DFT results

| compound | symmetry | system | method | remark | result |
|---|---|---|---|---|---|
| VTaNb | No. 107 | - | DFT-HSE06 | - | formation energy 0.03 eV/atom |
| Cs2KCoH6 | Fm-3m | - | DFT-r2SCAN | - | formation energy -0.28 eV/atom |
| PtPdAgIn | No. 35 | - | PBEsol+DMFT | - | long-time d-shell moment in the paramagnet (maximum over sites) 0.008 μ_B; maximum instantaneous local moment of a d shell 0.628 μ_B; mass enhancement factor 1.006 |
| SrLa2SnO6 | No. 148 | [11-20] axis strained uniaxially by -1.5% | DFT-r2SCAN | - | calculated direct band gap 4.966 eV |
| InGaAl2Sb4 | No. 8 | - | AM05 | - | directionally averaged hole effective mass (harmonic mean) 0.077 m₀ |
| Y4Au3Zn | No. 123 | - | PET-MAD-S 1.6 (machine-learned potential) | - | volume 23.1 Å^3/atom |
| HgZn3Se2Te2 | No. 156 | [11-20] axis strained uniaxially by +1.5% | DFT-r2SCAN | - | lowest zone-center optical phonon frequency (negative if imaginary) 21.06 cm⁻¹ |
| LiFeF4 | No. 65 | [100] axis strained uniaxially by +0.8% | MACE-MPA-0 (machine-learned potential) | - | maximum zone-centre vibrational frequency of the computational cell 479.7 cm⁻¹; elastic strain energy 0.365 meV/atom; longitudinal stress in uniaxial tension (+) or compression (−) 1.198 GPa |
| ScTi5 | P-62m | on the lattice of ScHf5 | vdW-DF | - | density of states within about 0.2 eV of the Fermi energy 1.601 states/eV per atom |
| litharge (lead(II) oxide) | - | +3% equibiaxial strain in (110), other strain components zero | rVV10 | without LO-TO splitting | top zone-centre optical mode 380 cm⁻¹ |
| Cu2AlBSe4 | No. 82 | [001] axis strained uniaxially by -3% | PET-MAD-S 1.6 (machine-learned potential) | without LO-TO splitting | top zone-centre optical mode 536 cm⁻¹ |
| NaPt2Se3 | No. 166 | - | DFT-r2SCAN | - | volume 23.1 Å^3/atom |
| CuAgAl2C2O2Cl8 | No. 1 | [010] axis strained uniaxially by -1.5% | vdW-DF3-opt2 | - | calculated direct band gap 3.616 eV |
| AuIn3Sb2Te2 | No. 115 | lattice fixed to that of AgIn3Sb2Te2 | DFT-r2SCAN | - | lowest zone-center optical phonon frequency (negative if imaginary) 18.35 cm⁻¹ |
| In4AlPAs4 | No. 44 | [100] axis strained uniaxially by +2% | DFT-HSE06 | without LO-TO splitting | top zone-centre optical mode 351 cm⁻¹ |
| CaSiP2 | No. 122 | - | DFT (LDA) | - | direction-averaged optical dielectric constant 10.09; directionally averaged long-wavelength refractive index 3.177 |
| PdCu2Sn2 | No. 187 | - | HSE12s | - | calculated energy gap 0.00 eV |
| CaAu5 | No. 216 | - | DFT-HSE06 | - | formation energy -0.41 eV/atom |
| Mg2HgZn3O6 | No. 156 | - | DFT-r2SCAN | - | calculated direct band gap 0.286 eV |
| BaAs2 | No. 15 | - | DFT-HSE06 | - | bulk modulus B 45 GPa |
| GaB4P4Sb | No. 82 | - | DFT-PBEsol | - | elastic stiffness coefficient c13 78.76 GPa; elastic stiffness coefficient c33 250.3 GPa; elastic stiffness coefficient c44 133.9 GPa; VRH Poisson's ratio 0.175; empirical-model Hv 16.82 GPa; polycrystalline longitudinal elastic wave velocity vl 8.185 km/s |
| AgAlC4N4 | No. 215 | - | DFT-r2SCAN | - | density 1.681 g/cm^3; average nearest-neighbor distance 1.343 Å; cell length a 6.180 Å; avg. NN distance at the Al site (4 neighbors) 1.962 Å |
| MnCo2CuN | No. 123 | - | PET-OMat-S (machine-learned potential) | without LO-TO splitting | top zone-centre optical mode 607 cm⁻¹ |
| ZrTi3B2S2 | No. 156 | - | DFT-HSE06 | - | formation energy -1.24 eV/atom |